Crystal	Space group	Case	Theory	Result
(001)-oriented TaWB surface	Cmcm, orthorhombic	terminated by TaWB over TaWB	DFT (r2SCAN)	Δz of surface Ta (positive away from the slab center) -0.08 Å; Δz of surface W (positive away from the slab center) -0.17 Å; Δz of surface B (positive away from the slab center) -0.12 Å
(102)-oriented Cu2InGaSe4 surface	I-42m, tetragonal	terminated by Se over Cu2InGaSe2	DFT (r2SCAN)	Δz of surface Se (positive away from the slab center) 0.02 Å
(001)-oriented ScSn3 surface	Cmcm, orthorhombic	terminated by ScSn3 over ScSn3	DFT (r2SCAN)	Δz of surface Sc (positive away from the slab center) -0.16 Å
PrAs	Fm-3m	(110) surface, ending in half a plane of PrAs over PrAs	r2SCAN+rVV10	Δz of surface Pr (positive away from the slab center) -0.22 Å; Δz of surface As (positive away from the slab center) -0.08 Å
(101)-oriented W2Rh3Zn surface	P4/mmm, tetragonal	terminated by WRh over RhZn	DFT (r2SCAN)	Δz of surface W (positive away from the slab center) -0.18 Å; Δz of surface Rh (positive away from the slab center) -0.09 Å
(010)-oriented La3Cu2Al3 surface	Cmcm, orthorhombic	terminated by La over 2 La	DFT (r2SCAN)	Δz of surface La (positive away from the slab center) -0.22 Å
(12-1)-oriented lanthanum diarsenide surface	P21/c, monoclinic	terminated by La over LaAs3	r2SCAN+rVV10	Δz of surface La (positive away from the slab center) -0.23 Å
(100)-oriented BaVOF4 surface	Fdd2, orthorhombic	terminated by OF (out of OF3) over 2 F (out of OF3) and Ba2V2F2	r2SCAN+U	Δz of surface O (positive away from the slab center) -0.10 Å; Δz of surface F (positive away from the slab center) -0.19 Å
(110)-oriented NdFe4Al8 surface	I4/mmm, tetragonal	terminated by a half-occupied layer of NdFe2 over 2 Al	DFT (r2SCAN)	Δz of surface Fe (positive away from the slab center) -0.15 Å; Δz of surface Nd (positive away from the slab center) 0.02 Å
(110)-oriented nickel monoboride surface	I41/amd, tetragonal	terminated by NiB over NiB	DFT (r2SCAN)	Δz of surface Ni (positive away from the slab center) -0.12 Å; Δz of surface B (positive away from the slab center) -0.06 Å
(100)-oriented cesium tetrabromoaluminate surface	Pnma, orthorhombic	terminated by Br over Cs	r2SCAN+rVV10	Δz of surface Br (positive away from the slab center) 0.06 Å
(20-1)-oriented Y2Mn2Si2C surface	C2/m, monoclinic	terminated by a half-occupied layer of C over Y	DFT (r2SCAN)	Δz of surface C (positive away from the slab center) -0.44 Å
(021)-oriented γ0-lithium zinc silicate surface	-	terminated by 2 Li over 2 O	DFT (r2SCAN)	Δz of surface Li (positive away from the slab center) -0.06 Å
(010)-oriented Cd3TeSe2 surface	Fdd2, orthorhombic	terminated by Se over Cd2Te	r2SCAN+rVV10	Δz of surface Se (positive away from the slab center) 0.14 Å
Ti4NiPd	P4/mmm	(001) surface, ending in half a plane of Pd over Ti	DFT (r2SCAN)	Δz of surface Pd (positive away from the slab center) -0.20 Å
(001)-oriented ThAu2Ge2 surface	I4/mmm, tetragonal	terminated by a half-occupied layer of Au over Ge	DFT (r2SCAN)	Δz of surface Au (positive away from the slab center) -0.72 Å